Simulation summary

Crystal & Case & Theory & Bader charge of O (one atom 4.0 Å from the defect's centre) [e] & Bader charge of O (one atom 4.1 Å from the defect's centre) [e] & Bader charge of Si (one atom 4.1 Å from the defect's centre) [e] & Bader charge of Si (one atom 4.2 Å from the defect's centre) [e] \\
\hline
low quartz (silica) & zirconium–potassium complex (Zr$_\text{Si}$–K$_\text{i}$), in the q = +1 charge state & r2SCAN meta-GGA & -1.62 & -1.62 & 3.23 & 3.22 \\